Computed values

According to BLYP, rhombohedral CdCN2 (cadmium cyanamide) in R-3m, #166 (uniaxial strain ε = -0.75% along [11-20]) has an energy relative to the unstrained cell of 0.174 meV/atom and a uniaxial stress, positive in tension of -0.546 GPa.

According to PET-OMAD-S+D3(BJ) (machine-learned potential), monoclinic Ba2CaO3 in C2/c, #15 (+2.4% [001]/[010] shear strain) has an energy relative to the unstrained cell of 0.884 meV/atom and a shear stress of 0.625 GPa.